Calculations on trigonal NaTl2CrCl6 in P-3m1 with MACE-MPA-0 (machine-learned potential) yield a formation energy per atom of -1.34 eV per atom.
Calculations on Tl3In3Ga2C6 in Pm with GGA-PBEsol yield a formation energy per atom of 1.15 eV per atom.
Calculations on rhombohedral Ca3IrO6 in R-3 with r2SCAN meta-GGA yield a formation energy per atom of -2.30 eV per atom.
Calculations on monoclinic MoVPt2Se8 in P2 with rev-vdW-DF2 yield a formation energy per atom of -0.43 eV per atom.
With GGA-PBEsol, we obtain for tetragonal WCr in P4/nmm a formation energy per atom of 0.09 eV per atom.
With HSE06 hybrid DFT, we obtain for Pb3SeTe2 in C2/c (remark: doubtful: it includes the strain energy of another functional's geometry) a formation energy per atom of -0.50 eV per atom.
With vdW-DF3-opt2, we obtain for rhombohedral Y4Ru2Ag in R-3m (remark: doubtful: it includes the strain energy of another functional's geometry) a formation energy per atom of -0.33 eV per atom.
With GGA-PBEsol, we obtain for Y3Pd3Zn2Cd in Amm2 a formation energy per atom of -0.73 eV per atom.
Calculations on Rb2RhF6 in P-3m1 with r2SCAN meta-GGA yield a formation energy per atom of -2.47 eV per atom.
Calculations on monoclinic Ca2CuGe2 in C2/m with HSE06 hybrid DFT (remark: doubtful: it includes the strain energy of another functional's geometry) yield a formation energy per atom of -0.54 eV per atom.
With r2SCAN meta-GGA, we obtain for hexagonal CaHf3N4 in P6_3/mmc a formation energy per atom of -1.85 eV per atom.
Calculations on tetragonal Y5ScIn2N2 in I4/mmm with PET-MAD-S 1.6 (machine-learned potential) yield a formation energy per atom of -1.22 eV per atom.
Calculations on tetragonal MoW2Pt12 in I4/m with r2SCAN meta-GGA yield a formation energy per atom of -0.28 eV per atom.
Calculations on tetragonal Ti2WGa2 in P4/mbm with AM05 (remark: doubtful: it includes the strain energy of another functional's geometry) yield a formation energy per atom of -0.34 eV per atom.
With r²SCAN+rVV10, we obtain for InAlPSb in R3m a formation energy per atom of -0.26 eV per atom.
Calculations on A15 V3Ni with HSE06 hybrid DFT yield a formation energy per atom of -0.13 eV per atom.
Calculations on tetragonal ordered Cd0.625Hg0.375Te in P-4 with GGA-PBEsol yield a formation energy per atom of -0.29 eV per atom.
With r2SCAN meta-GGA, we obtain for Hf6MnVN2 in Amm2 a formation energy per atom of -0.81 eV per atom.
With vdW-DF-C09, we obtain for orthorhombic BaTiO3 in C222_1 (remark: doubtful: it includes the strain energy of another functional's geometry) a formation energy per atom of -3.49 eV per atom. Measurements on BaTiO3 (P4mm) find a formation enthalpy of -1659.8 kJ/mol (298 K).
With GGA-PBEsol, we obtain for orthorhombic FePd6Au5 in Cmmm a formation energy per atom of -0.09 eV per atom.
Calculations on In2Te in C2/m with GGA-PBEsol yield a formation energy per atom of -0.13 eV per atom. When In2Te (phase not stated) is measured, the formation enthalpy is -19 kcal/mol (298 K).
With r²SCAN+SOC, we obtain for tetragonal RhCu2In in I-4m2 (remark: doubtful: it includes the strain energy of another functional's geometry) a formation energy per atom of -0.15 eV per atom.
Calculations on a sheet of trigonal InGeTe3 in P-31m (1-layer-thick film) with DFT-LDA (remark: doubtful: it includes the strain energy of another functional's geometry) yield a formation energy per atom of -0.12 eV per atom.
Calculations on monoclinic Fe3Co6NiPd5 in Cm with MACE-MPA-0 (machine-learned potential) yield a formation energy per atom of 0.09 eV per atom.